formula	case	method	remark	TS bond length r(Co–C), shortest of 5 bonds broken in the reaction [Å]	TS bond length r(Co–C), longest of 5 bonds broken in the reaction [Å]	lower bound on the imaginary mode frequency at the first-order saddle point [1/cm]
bare Ru(0001)	reaction CoCp2 → Co(C5H5)* + C5H5* (dissociative adsorption), 1.01 nm² cell	r2SCAN+rVV10	the saddle may be that of another motion	2.07	3.70	42